Calculated properties

formula; symmetry; case; method; remark; result
In-Ga-Zn oxide (amorphous, 2:1:2 metal atomic ratio); -; Zn atom (bonded to 5 O at 1.93 to 2.29 Å), pristine structure from quench run 4; DFT-r2SCAN; "such values missed their lab check; a learned potential made the glass"; "C_Q(⁶⁷Zn) 20.1 MHz; electric field gradient asymmetry parameter 0.74"
reaction cyclo[C(CH3)CH2CH2CHCH]* → MeCpH* + H* on Rh(211); -; MeCpH: 1-methylcyclopentadiene; r2SCAN+rVV10//rev-vdW-DF2; "the same calculation in rev-vdW-DF2 missed its lab check; the slab's lower magnetic state isn't used"; energy barrier for the surface reaction from the adsorbed initial state 0.16 eV
chlorine transfer from adsorbed CH3Cl to the Si-terminated TiSi(210) surface (b < c < a setting) to form adsorbed CH3; -; -; rev-vdW-DF2; not checked against measurements; surface reaction energy ΔE, each adsorbate in its own cell -1.19 eV
Pt5Se4; P21/c; r2SCAN structure, axes b < a < c; DFT-PBEsol; -; average Fermi velocity 5.32 ×10⁵ m/s
amorphous InGaZnO4 of low density (5.53 g/cm³); -; O atom (bonded to 1 In and 2 Ga at 1.83 to 2.14 Å), defect-free, quenched sample 6; LAK on r2SCAN geometries; "such values missed their lab check; a learned potential made the glass"; oxygen-17 quadrupolar coupling C_Q 4.74 MHz
zirconium-alloyed rutile TiO2 containing 1 Zr in place of Ti per 8 formula units; -; monodomain Cm phase, (110) film epitaxially constrained to the MoO2 lattice, ideal rutile frame with a ≤ b, fixed strain, T = 0 K; DFT-PBEsol; "the same calculation in r2SCAN+rVV10 missed its lab check; for one orientation of the dopants; the cell is polar, so this may be a frozen ferroelectric's response; undoped rutile TiO2 comes out much too soft"; "ΔD/(ε0 ΔE) normal to the film between E = ±1 MV/cm 88.2; electric-field-induced polarisation normal to the film plane at 1 MV/cm 7.72 μC/cm2; energy density ∫E dP on charging to 1 MV/cm along the surface normal 3.76 J/cm³"
calcium-doped Hf0.5Zr0.5O2 in the polar Pca2_1 phase, Ca on 3.12% of cation sites with compensating V_O on 1.56% of O sites; -; on a (001) polar-phase template at +1% epitaxial strain, in its own energetically favored orientation, one Zr16Hf15CaO63 quasirandom configuration; DFT-PBEsol; not checked against measurements; relative energy (polar Pca2_1 film = 0) -5.3 meV per formula unit
the reaction Cu(Me-amd)* + H* → Cu* + HMe-amd* on Cu(111); -; HMe-amd: N,N'-dimethylacetamidine, Me-amd: N,N'-dimethylacetamidinate; harmonic transition-state theory on r2SCAN+rVV10//rev-vdW-DF2; "the same calculation in rev-vdW-DF2 missed its lab check on barriers; the saddle is only one stage's, and another may be higher; DFT didn't follow the whole path"; "log₁₀(k1/s⁻¹), forward step, per site with θ = 1 for each adsorbed reactant, T = 200 °C 4.1; log₁₀(k1/s⁻¹), forward step, per site with θ = 1 for each adsorbed reactant, T = 300 °C 5.8; log₁₀(k1/s⁻¹), forward step, per site with θ = 1 for each adsorbed reactant, T = 400 °C 7.0; log10 of the reverse reaction rate per site in s⁻¹ at unit coverages and 300 °C 8.4"
gaseous HfCp2(OMe)2; -; name: bis(cyclopentadienyl)dimethoxohafnium; binary-encounter-Bethe (BEB) theory on Hartree-Fock orbitals with an ωB97M-V threshold; "not checked against measurements; Hartree-Fock's electronic state may differ from DFT's"; "maximum total EI cross section 33.5 Å²; electron ionization (EI) cross-section peak energy 78 eV"
tetragonal HfO2 (P42/nmc) with cation sites 6.25% occupied by Si and O sites 3.12% vacant, uncompensated; -; fully relaxed, single Hf30Si2O62 SQS; DFT-PBEsol; the same calculation in r2SCAN+rVV10 missed its lab check; energy above the polar orthorhombic phase (Pca2_1) 11.7 meV per formula unit
gas-phase dissociative ionization e⁻ + IrCp(CO)(PH3) → IrCp(CO)⁺ + PH3 + 2 e⁻; -; -; r2SCAN-D4//ωB97X-D3(BJ); not checked against measurements; thermochemical reaction threshold ΔE(0 K) 9.53 eV
Al–Rb pair (neutral atoms, isolated); -; Φ = V/VC, with VC the bare-nucleus Coulomb repulsion, lowest electronic state found; scalar-relativistic r2SCAN; not checked against measurements; "V(r)/[Z₁Z₂e²/(4πε₀r)] at a separation of 1.1 Å 0.0117; V(r)/[Z₁Z₂e²/(4πε₀r)] at a separation of 1.2 Å 0.00890; V(r)/[Z₁Z₂e²/(4πε₀r)] at a separation of 1.3 Å 0.00672; V(r)/[Z₁Z₂e²/(4πε₀r)] at a separation of 1.4 Å 0.00505; V(r)/[Z₁Z₂e²/(4πε₀r)] at a separation of 1.5 Å 0.00380; V(r)/[Z₁Z₂e²/(4πε₀r)] at a separation of 1.6 Å 0.00287"